{"compound": "La₂NiZn", "space_group": "#225", "method": "optB88-vdW", "computed E_gap [eV]": 0.00}
{"compound": "LiBeP", "space_group": "R-3m", "method": "HSE06", "computed direct gap E_g,dir [eV]": 2.947}
{"compound": "Ca3MoO6", "space_group": "R3", "method": "PBEsol", "remark": "without LO-TO splitting", "highest phonon wavenumber at q = 0 (without LO–TO splitting) [cm-1]": 761}
{"compound": "Ba2SeF2", "space_group": "I4/mmm", "method": "r2SCAN", "formation enthalpy [eV atom⁻¹]": -3.45}
{"compound": "Mn₃BiI₃", "space_group": "#6", "system": "same cell size and shape as Zn₃BiI₃", "method": "r2SCAN", "net magnetization [μB/atom]": 2.13}
{"compound": "Pt₅Mg", "space_group": "#123", "method": "MACE-MPA-0 (machine-learned potential)", "remark": "without LO-TO splitting", "highest phonon wavenumber at q = 0 (without LO–TO splitting) [cm-1]": 288}
{"compound": "PbGe₇", "space_group": "#115", "method": "GFN1-xTB (tight binding)", "incompressibility [GPa]": 64}
{"compound": "Rb₂Ag₂ThO₄", "space_group": "#12", "method": "r2SCAN+D3(BJ)", "directionally averaged hole effective mass (harmonic mean) [m_e]": 1.831, "highest Γ-point phonon frequency of the simulation cell [cm-1]": 631.6}